{"formula": "umangite (Cu3Se2)", "case": "(100) surface plane, film thickness 6.2 Å", "xc": "GGA-PBEsol", "E_vac − E_F [eV]": 5.4}
{"formula": "WNbTe3S", "case": "two-dimensional crystal", "xc": "GGA-PBEsol", "remark": "doubtful", "E_vac − E_F [eV]": 4.8}
{"formula": "FeLiP", "sg": "#129", "case": "(100) surface plane, film thickness 3.6 Å", "xc": "rSCAN", "remark": "doubtful", "E_vac − E_F [eV]": 4.0}
{"formula": "LiHg3", "sg": "#194", "case": "(0001) surface plane, film thickness 12.0 Å", "xc": "GGA-PBE", "E_vac − E_F [eV]": 3.8}
{"formula": "L10 CuNi", "case": "(110) surface plane, film thickness 7.0 Å", "xc": "r²SCAN", "E_vac − E_F [eV]": 4.8}
{"formula": "NiPtGe", "sg": "#59", "case": "(100) surface plane, film thickness 5.6 Å", "xc": "vdW-DF-C09", "E_vac − E_F [eV]": 4.9}
{"formula": "BiSbS3", "case": "Ti substituting for Bi in a sheet, 1 in 4", "xc": "GGA-PBE", "remark": "doubtful", "E_vac − E_F [eV]": 4.7}
{"formula": "VTiSi4", "sg": "#38", "case": "(010) surface plane, film thickness 8.7 Å", "xc": "r²SCAN", "E_vac − E_F [eV]": 4.5}
{"formula": "C40 CrSi2", "case": "(0001) surface plane, film thickness 10.5 Å", "xc": "DFT-LDA", "E_vac − E_F [eV]": 4.5, "lab value": "CrSi2 (P6222): work function = 3.9 eV (approximate mid-value of reported values)"}
{"formula": "TaLiO3", "sg": "#63", "case": "(010) surface plane, film thickness 3.8 Å", "xc": "GGA-PBEsol", "E_vac − E_F [eV]": 5.6}
{"formula": "LaNi2As2", "sg": "P4/nmm", "case": "(100) surface, 6.3 Å film", "xc": "GGA-PBEsol", "E_vac − E_F [eV]": 3.9}
{"formula": "MoTiSi4", "sg": "#22", "case": "(110) surface plane, film thickness 6.1 Å", "xc": "GGA-PBE", "E_vac − E_F [eV]": 4.2}
{"formula": "ZnO", "case": "(10-10)-oriented slab, about 8 Å thick, with sulfur in place of the outermost oxygen", "xc": "PBE+D4", "remark": "doubtful", "E_vac − E_F [eV]": 5.0}
{"formula": "RuCoNiSi6", "sg": "Imm2", "case": "(100) surface, 3.8 Å film", "xc": "r²SCAN", "E_vac − E_F [eV]": 4.8}
{"formula": "GaTlGe2Te2", "sg": "#160", "case": "two-dimensional crystal, thickness 1 layer", "xc": "DFT-LDA", "remark": "doubtful", "E_vac − E_F [eV]": 5.0}
{"formula": "HfTe2", "sg": "#164", "case": "two-dimensional crystal, 2 ML", "xc": "DFT-LDA", "E_vac − E_F [eV]": 5.0}